DFT results

[HSE06 hybrid DFT] hexagonal GaN, As-Fe pair (As_N–Fe_Ga), charge -1, spin 2, about C1 symmetry, nucleus: Fe with 3 N at 1.98 to 2.08 Å and 1 As at 2.31 Å, part of the defect and with the most spin: Voronoi spin population of the atom = 3.536 electrons, PAW-sphere s spin population of the atom = 0.025 electrons, Np↑ − Np↓ in the atom's PAW sphere = 0.063 electrons, Nd↑ − Nd↓ in the atom's PAW sphere = 3.358 electrons
[r2SCAN meta-GGA] Σ3 (112)[1-10] symmetric tilt grain-boundary diffusion of the substitutional P–vacancy pair, vacancy on Ni sites, in CsCl-type NiAl (remark: not checked against measurements; a path might leave an antisite behind; a lower path may exist): barrier height for diffusive migration along [11-1] = 2.87 eV
[r2SCAN meta-GGA] amorphous In-Ga oxide (In:Ga = 2:1), O atom (bonded to 3 In and 1 Ga at 1.87 to 2.26 Å), defect-free, quenched sample 6 (remark: such values missed their lab check; a learned potential made the glass): ¹⁷O quadrupole coupling C_Q (eQV_zz/h) = 1.63 MHz, electric field gradient asymmetry parameter = 0.62
[TASK] Ge vacancy near the interface of coherently strained Ge on Si(001), 5.1 Å on the Ge side of interface 1, site bonded to 4 Ge atoms (remark: one site in one model; one charge is only metastable; the same calculation in HSE06 missed its lab check): ε(0/-1) − E_VBM, Ge = -0.03 eV
[HSE06 hybrid DFT] InGaZnO4 (amorphous, quench rate = 3 K/ps), O vacancy holding one H (charge 0; as H on metal; the missing O was bonded to 1 In, 1 Ga and 2 Zn; nearest metals Ga at 2.0 Å, In at 2.1 Å, Zn at 2.1 Å, Ga at 2.9 Å and Zn at 3.3 Å) (remark: not checked against measurements; a learned potential made the glass): E(q) − [E(q+1) + E(q−1)]/2 (positive means charge state q is never stable) = 1.84 eV
[r2SCAN meta-GGA] ordered Hf0.5Zr0.5O2 in Pc, C-Sr pair (C_O–Sr_Hf), polar orthorhombic phase, Hf and Zr in alternate (001) planes, charge 0, at a 3-fold site of O, C1 symmetry, local vibrational mode: the only one (remark: its lab check passed, but had no case like this; the structure may be metastable in r2SCAN): harmonic vibrational frequency shift on substituting ¹³C for the defect's ¹²C = -29.1 cm^-1
[ωB97M-V//ωB97X-D3(BJ)] the gas-phase dissociation TaCl2(OH)⁻ (rearranged) → TaCl(OH)⁻ + Cl (remark: not checked against measurements; a ground state's spin is unsure): energy change on dissociation at 0 K = 4.71 eV
[r2SCAN meta-GGA] amorphous Ga-Zn-O with Ga:Zn = 2:1, Zn atom (bonded to 4 O at 1.88 to 2.22 Å), quenched structure 7, no defects (remark: such values missed their lab check; a learned potential made the glass): ⁶⁷Zn quadrupole coupling C_Q (eQV_zz/h) = -30.5 MHz, electric field gradient asymmetry parameter = 0.39
[r2SCAN+rVV10] SrF2(111), reaction Sr* + 2 F* + 2 NH3(g) → Sr vacancy + Sr(NH2)2(g) + 2 HF(g) at a top Sr atom (originally bonded to 7 F), 1.29 nm² cell (remark: this method missed its lab check on which materials etch): overall reaction energy per atom removed = 10.18 eV
[PBE0-D3(BJ)//ωB97X-D3(BJ)] the gas-phase dissociative electron attachment e⁻ + Ru(CO)(tBu-dad) → Ru(tBu-dad)⁻ + CO, tBu-dad: 1,4-di-tert-butyl-1,4-diazabutadiene (remark: not checked against measurements; a ground state's spin is unsure): thermochemical threshold at 0 K = 2.02 eV
[rev-vdW-DF2] unmodified silver (111), ordered monolayer of the thiol C6HF5S (R-SH → RS* + ½ H2, R = pentafluorophenyl), 3.47 molecules per square nanometre, with 2 in the computational cell (remark: this kind of calculation missed its lab check; without the metal adatoms that real thiolates bind): ML thickness (top atom of uncoated substrate to top atom of film, leaving out H) = 6.6 Å
[PBEsol + dilute-defect thermodynamics with r2SCAN vibrations] tetragonal Al3Ti in I4/mmm, titanium antisite on the aluminum site paired with aluminum interstitial, lowest-energy structure identified, Al3Ti-type (D0_22) host (remark: not checked against measurements): log10 ceq (per lattice site) at 400 °C, stoichiometric composition = -24.1, log10 of the equilibrium defect site fraction (per lattice site) at 400 °C, 0.2 at.% Al excess = -29.1, log10 of the equilibrium defect site fraction (per lattice site) at 400 °C, 0.2 at.% Ti excess = -19.2
[transition-state theory with Eckart tunneling on ωB97M-V//ωB97X-D3(BJ)] protolytic cleavage of a ligand from RhF6 by CH3C(O)OH yielding Rh(CH3C(O)O)F5 and HF in the gas phase (remark: this method missed its lab check on rates; overstated, as the saddle lies below the reactants): log10 k_HPL at 100 °C (k in cm³/molecule/s) = -9.5, log10 k_HPL at 200 °C (k in cm³/molecule/s) = -9.6, log10 k_HPL at 300 °C (k in cm³/molecule/s) = -9.9, log10 k_HPL at 400 °C (k in cm³/molecule/s) = -10.2
[optB86b-vdW] bilayer of GaSe-type Ga2SSe (Se-Ga-Ga-S from the bottom) on GaSe midway between AbbA BccB and AbbA CaaC stacking, stacking listed bottom to top, anions in uppercase, layers strained to a common in-plane lattice constant (remark: not checked against measurements; sensitive to the choice of valence shells): E_rel (reference: AbbA BccB stacking) = 13.60 meV per unit cell, interlayer distance between facing atomic planes = 3.340 Å
[DD-RSH-CAM] Si2CN4 in Aea2, Re on C's site (remark: the carriers may be the host's own; a charge may not be stable; a further charge may be stable): most positive stable charge = 3 e
[r2SCAN+rVV10] (0001)-oriented wurtzite AlN between shorted (111)-oriented platinum electrodes, 8 cation planes thick, fcc Pt strained to fit the film, abrupt single-domain model, with 1 N added for each outermost cation at its top interface, polarized toward the top interface, at the interface that the polarization points away from (remark: not checked against measurements; an electrode reconstructed): N_contacts/A for N(film)–Pt(electrode) = 12.0 per nm², min. contact length (film N to electrode Pt) = 2.17 Å, avg. contact length, film N to electrode Pt = 2.17 Å, N_contacts/A for Al(film)–Pt(electrode) = 28.0 per nm², min. contact length (film Al to electrode Pt) = 2.76 Å, avg. contact length, film Al to electrode Pt = 2.99 Å
[RPBE on r2SCAN geometries] ScAl in Pm-3m, Mo migration by the vacancy mechanism, on Al's site, paired with a vacancy of Al (remark: not checked against measurements; the whole cell distorts, so it may depend on the cell's size; an upper bound; activation energies built on it missed their lab check): 3D migration barrier = 2.60 eV, E_saddle,max (solute hops) − E_min (solute–vacancy pair) = 2.45 eV
[RPBE ΔSCF on r2SCAN+rVV10 geometries] Pt(111)-(2×2) with 0.25 ML of O in fcc sites, C atom (in C9H9O3Ru; bonded to O and Ru, and to Pt of the surface; C-O 1.17 Å, C-Ru 2.18 Å, C-surface Pt 2.02 Å) of the adsorbed product of the step Ru(dmbd)(CO)3 → C9H9O3Ru* + H* (Ru(dmbd)(CO)3 dissociates at a C-H bond of one of the diene's methyls; dmbd = 2,3-dimethylbutadiene), surface coverage 0.94 nm⁻² (remark: its lab check passed, but had no case like this; the program warned about the relaxation's electronic state; the product may have lower forms): EB(C 1s) (EF = 0, calibrated to one experimental line) = 285.43 eV
[HSE06-D3(BJ)//r2SCAN+rVV10] YF3(010), reaction Y* + 3 F* + 3 HCOOH(g) → Y vacancy + Y(HCOO)3(g) + 3 HF(g) at a top Y atom (originally bonded to 8 F), 1.66 nm² cell (remark: r2SCAN+rVV10 missed its lab check on which materials etch): overall reaction energy per atom removed = 5.34 eV
[HSE06 hybrid DFT] SiO2/Si0.75Ge0.25(001) system with the in-plane lattice parameter fixed to that of Si, Si atom (bonded to 3 O at 1.63 to 1.65 Å and 1 Si at 2.52 Å; 1.3 Å from the defect's centre; 4.7 Å into the amorphous SiO2 from the interface) at an O vacancy (charge 0; 5.6 Å into the amorphous SiO2 from the interface) in a stack (remark: one small model of the interface; the alloy is an ordered stand-in): ground-state intrinsic atomic orbital charge q_IAO of Si = 1.40 e
[rev-vdW-DF2] reaction of adsorbed Al(C2H5)2 with adsorbed ZrCl4 to adsorbed Al(C2H5)2Cl and adsorbed ZrCl3 on Al-terminated D0₂₃-ZrAl3(110) (remark: a reactant or product has no intact minimum): length of the breaking Zr-Cl bond in the transition state = 4.40 Å, transition-state Al–Cl distance for the bond being formed = 3.05 Å, modulus of the imaginary harmonic frequency of the transition structure on a rigid slab = 67 cm^-1, net Bader charge of the adsorbate at the transition state = -1.78 e
[DD-RSH-CAM] cubic ordered ZnSe0.25S0.75 in P-43m, P incorporated on the S sublattice, alloy with ordered site occupancies: dNN(P–S) at q = +3 = 2.13 Å, off-center distance of the P dopant, charge state +3 = 1.49 Å, dNN(P–Se) at q = +2 = 2.29 Å, off-center distance of the P dopant, charge state +2 = 0.90 Å, dNN(P–Zn) at q = +1 = 2.33 Å, off-center distance of the P dopant, charge state +1 = 0.77 Å
[r2SCAN+rVV10] isolated Mo adatom at the A-type step (square microfacet) of Mg(0001) (remark: this method missed its lab check on barriers; the adatom is metastable, as it's lower once it enters or rearranges the surface): edge-diffusion activation barrier at the lower step edge (hop mechanism) = 0.364 eV, interlayer hopping barrier Ea, upper step edge → lower terrace = 0.449 eV, push-out barrier for step descent, from the upper edge = 0.041 eV
[r2SCAN+rVV10] (101) face of α-cristobalite SiO2 carrying 4.9 NH2 per nm², etch step (*O)3Si(NH2) + H2O(g) → (*O)2Si(NH2)(OH) + *OH (H2O breaking the Si-O back bond), supercell cross-section 1.63 nm² (remark: the surface is metastable, as it has a lower form): Si-O distance at the transition state (a bond that the reaction forms) = 1.81 Å, O-H distance at the transition state (a bond that the reaction forms) = 1.19 Å, scissile O–H bond length in the transition structure = 1.22 Å, scissile Si–O bond length in the transition structure = 2.00 Å, TS imaginary frequency (lower bound) = 823 cm^-1
[PBEsol ΔSCF on r2SCAN+rVV10 geometries] clean (001)-oriented C54 TiSi2 surface, surface Si atom (bonded to Si and Ti, and to N and Co of the adsorbate; 0.3 Å above the adsorbate-free surface's top heavy atom) beside reacted Co(CO)3(NO) (split into C3CoO3 (on Si and Ti), N (on Si and Ti) and O (on Si and Ti)), surface coverage 0.64 nm⁻² (remark: its lab check passed, but had no case like this; the thin slab distorts; the surface is metastable, as it has a lower form; other products may be lower): EB(Si 2p3/2) (EF = 0, calibrated to one experimental line) = 100.25 eV, Si 2p3/2 CLS relative to the substrate component = 1.09 eV
[rev-vdW-DF2] Fe_4 cluster on monolayer MoSe2, lowest total energy among the structures sampled, no cluster-surface reaction (remark: the same calculation in r2SCAN+rVV10 missed its lab check; rests on an intact structure that is metastable against reacting with the surface): Eb/n relative to isolated adatoms (positive = attractive) = 0.96 eV, detachment energy of one atom to an isolated adatom = 1.77 eV, E/atom above the bulk metal = 2.23 eV, per-atom atomisation energy of the adsorbed cluster into gas-phase atoms, leaving the clean slab = 2.81 eV, energy required to break up into separate 2- and 2-atom clusters on the surface = 2.82 eV
[PBEsol ΔSCF on r2SCAN+rVV10 geometries] bare, unpassivated (110) GaAs, surface As atom (bonded to 3 Ga, and to Ti of the adsorbate; 0.2 Å below the adsorbate-free surface's top heavy atom) beside intact adsorbed Ti(NMe2)4, surface coverage 0.74 nm⁻² (remark: its lab check passed, but had no case like this): As 3d5/2 CLS relative to the substrate component = -0.44 eV
[TASK on r2SCAN geometries] F-43m SiGe host with beryllium incorporated at 3.12% of the germanium lattice positions (7.3×10²⁰ cm⁻³), chemically ordered alloy, periodic neutral impurities, r2SCAN lattice of the undoped host, spin-orbit coupling neglected (remark: not checked against measurements): valence-band shift ΔEv relative to the undoped crystal, aligned at the host cores = 0.197 eV, band-unfolding weight of the VBM state = 95 %, projection of the VBM state onto Be = 3.2 %, host-core-aligned shift of the conduction band minimum (CBM) with doping = 0.092 eV, spectral weight retained by the conduction band edge = 99 %, fraction of the conduction band edge state on beryllium = 0.2 %
[HSE06 ΔSCF] Al2O3/4H-SiC(0001) interface, O atom (bonded to 4 Al at 1.84 to 2.20 Å; 4.3 Å from the defect's centre; 3.1 Å into the amorphous Al2O3 from the interface at the Si face (0001) of 4H-SiC) at an O vacancy (charge +2; 5.3 Å into the amorphous Al2O3 from the interface at the C face (000-1) of 4H-SiC) in a stack (remark: atoms' shifts narrowly missed their lab check; one small model of the interface; includes a wider rearrangement of the stack; not converged with the cell's size): O 1s chemical shift from the average binding energy in the bulk-like region of the amorphous Al2O3 in the absence of the defect = 0.27 eV
[r2SCAN-D4//ωB97X-D3(BJ)] gas-phase formation of GeCl3OCH(CH3)2 and HCl from GeCl4 and CH3CH(CH3)OH by protonolysis (remark: the same calculation in ωB97M-V missed its lab check on activation energies): enthalpic barrier at 298 K from infinitely separated reactants along the singlet reaction path = 46.0 kJ mol⁻¹
[r2SCAN meta-GGA] interstitial Co in amorphous SrTiO3, charge: +2, configurational average over supercells (remark: not checked against measurements; a learned potential made the glass): migration energy barrier to a distance of 10 Å, referenced to the lowest site = 2.08 eV
[DD-RSH-CAM] monoclinic Al7BN8 in Cm, interstitial Pt, alloy with ordered site occupancies (remark: a lower state may be missing; spin-orbit coupling matters here, and is left out; less sure for a partly filled d or f shell; this method missed its lab check): ε(0/-2) − Ev = 5.26 eV, Ec − ε(0/-2) = 0.63 eV